Calculated properties

- junction between AlAs1−xSbx (x = 0.25) and AlAs on a (001) GaAs substrate: HSE06 with spin–orbit coupling conduction band offset ΔEc (positive if lower in AlAs0.75Sb0.25) 0.0534 eV, valence band offset ΔEv (positive if lower in AlAs) 0.512 eV, computed band gap of AlAs0.75Sb0.25 1.41 eV, computed band gap of AlAs 1.97 eV